Simulation summary

Q: What does LAK on r2SCAN geometries give for a Ga atom (bonded to 4 O; to 5 O without the defect; 3.78 Å from the defect) at interstitial H (charge -1; as a hydroxyl; nearest metals Ga at 2.4 Å, Zn at 2.5 Å, Ga at 2.5 Å, Zn at 2.7 Å and Zn at 2.8 Å) in amorphous InGaZnO4 (cooled at 3 K/ps) (remark: such values missed their lab check; a learned potential made the glass; it may ionize in a larger cell; metals trap two of the electrons, and in HSE06 such forms are almost never as stable as charge +1; includes a lasting rearrangement of the glass)?
A: The ⁷¹Ga C_Q is -13.6 MHz.